Computed values

amorphous In-Ga-Zn oxide (In:Ga:Zn = 2:1:2), Zn atom (bonded to 4 O at 1.94 to 2.09 Å), defect-free, quenched sample 5 by HSE06 on r2SCAN geometries (remark: such values missed their lab check; a learned potential made the glass) => ⁶⁷Zn quadrupole coupling constant (C_Q) 19.7 MHz
amorphous In-Ga-Zn-O (In:Ga:Zn = 1:3:6), Zn atom (bonded to 4 O at 1.93 to 2.03 Å) (the higher in coupling of 2 such), quenched structure 8, no defects by r2SCAN meta-GGA (remark: such values missed their lab check; a learned potential made the glass) => ⁶⁷Zn quadrupole coupling constant (C_Q) 25.9 MHz, quadrupolar asymmetry 0.46
amorphous In-Zn oxide (In:Zn = 1:5), Zn atom (neighbours O at 1.90, 1.99 and 2.10 Å; H at 1.61 Å; nearest metal Zn at 2.63 Å; 1.61 Å from the defect) at an O vacancy holding one H (charge +1; as H on metal; the missing O was bonded to 1 In and 3 Zn; nearest metals Zn at 2.1 Å, Zn at 2.2 Å, Zn at 2.4 Å, In at 2.4 Å and Zn at 3.1 Å) by LAK on r2SCAN geometries (remark: such values missed their lab check; a learned potential made the glass; the sign means little, as η is near 1) => ⁶⁷Zn quadrupole coupling constant (C_Q) -23.3 MHz, quadrupolar asymmetry 0.96
amorphous In-Ga-Zn-O (In:Ga:Zn = 2:1:3), Zn atom (bonded to 4 O; 2.36 Å from the defect) at interstitial H (charge +1; as a hydroxyl; nearest metals Zn at 2.4 Å, Zn at 2.5 Å, In at 2.5 Å, Ga at 2.7 Å and In at 2.7 Å) by r2SCAN meta-GGA (remark: such values missed their lab check; a learned potential made the glass; includes a lasting rearrangement of the glass) => ⁶⁷Zn quadrupole coupling constant (C_Q) -20.6 MHz, quadrupolar asymmetry 0.38